DFT results

| formula | space group | case | functional | result |
|---|---|---|---|---|
| tetragonal Zn₂NBr | I4̄2d | - | TASK | computed Eg^dir − Eg (TASK) 0.00 eV |
| InSnSeBr | P4/nmm | - | r²SCAN | hole effective mass in the heaviest direction 1.07 m₀; splitting between the top two valence bands at the VBM 0.19 eV; minimum interband spacing to the next-higher band over near-edge electron states 0.55 eV; minimum splitting between the top two valence bands near the VBM 0.00 eV |
| trigonal Ta₂BBr₂ | P3̄m1 | - | r2SCAN+rVV10 | charge-current spin polarization Pj (majority spin positive) 0.0 %; square root of the Fermi-surface average of v_F² 7.68 10⁵ m/s; minimum plasma energy ħω_p over all directions 0.58 eV; resistivity–mean free path product 24.2 10⁻¹⁶ Ω m²; minimum ρλ over the transport axes 16.2 10⁻¹⁶ Ω m²; highest Drude plasma frequency along any direction 4.83 eV |
| trigonal lithium aluminum disulfide | P3m1 | - | r²SCAN | volumetric mass density 2.36 g/cm^3; cohesive energy per atom 4.14 eV per atom |
| monoclinic Ga₇Al | Pm | wavelength: 633, thickness: 10 | r2SCAN+rVV10 | minimum ħω_p over polarizations 2.29 eV; optical reflectivity at a wavelength of 633 nm 64 %; negative of the ratio of the real to the imaginary part of the permittivity at 633 nm 0.00; CIELAB lightness 86; a* (CIE 1976 L*a*b*) -2; b* color value (+ yellow, − blue) -7 |
| tetragonal MgCuAs | P4/nmm | - | r²SCAN | total magnetic moment per atom 0.00 μB per atom |
| cubic cupric sulfide | F4̄3m | - | r²SCAN | total magnetic moment per atom 0.00 μB per atom |
| rhombohedral AuCrSeS | R3m | - | r2SCAN+rVV10 | average volume per atom 20.4 Å3/atom |
| triclinic CuSeCl₇ | P1 | - | r2SCAN+rVV10 | average volume per atom 25.1 Å3/atom |
| gamma′-Pt₃Al | - | - | r2SCAN+rVV10 | average volume per atom 14.6 Å3/atom |
| cubic Cs₂RbAlCl₆ | Fm3̄m | anion: Cl | r2SCAN+rVV10 | ΔE_rxn for hydrolytic decomposition yielding HCl -0.24 eV per H₂O |
| Li3FeF6 | R3 | - | PBEsol | frontier d-band width W 1.55 eV; magnitude of the largest tight-binding hopping matrix element of the frontier d bands 0.032 eV; energy spread of the frontier d-orbital levels 1.40 eV |